Computed values

slab model of the orthorhombic Pca21 ZrO$_2$ (100) surface (free-standing, 6 cation layers), c as the polar axis, biaxial strain of -3%, no adsorbates; r2SCAN+rVV10 (remark: not checked against measurements; the k-mesh can miss a band edge); ionisation energy (mean of both faces): 7.86 eV; electron affinity (mean of both faces): 3.63 eV; calculated band gap (counting any surface states): 4.23 eV
free-standing (111) slab of monoclinic (P21/c) HfO$_2$ with 5 cation layers, 2 O removed per 49 Å² of each surface, with 2 F added in place of each; one-shot HSE06 on r2SCAN+rVV10 orbitals and geometries (remark: not checked against measurements; the k-mesh can miss a band edge); ionisation energy (mean of both faces): 9.31 eV; electron affinity (mean of both faces): 3.36 eV; calculated band gap (counting any surface states): 5.95 eV
slab model of the orthorhombic Pca21 Hf$_{0.5}$Zr$_{0.5}$O$_2$ (100) surface (free-standing, 8 cation layers), clean slab, polar axis along c, alternating Hf/Zr layers, in-plane lattice constants optimized, areas and face polarity labels taken from the as-cut slab; r2SCAN+rVV10 (remark: not checked against measurements; the film left that phase as it relaxed, and what it became depends on the search; the k-mesh can miss a band edge); ionisation energy (polarization's positive face): 8.33 eV; ionisation energy (polarization's negative face): 8.33 eV; electron affinity (polarization's positive face): 3.88 eV; electron affinity (polarization's negative face): 3.88 eV; calculated band gap (counting any surface states): 4.45 eV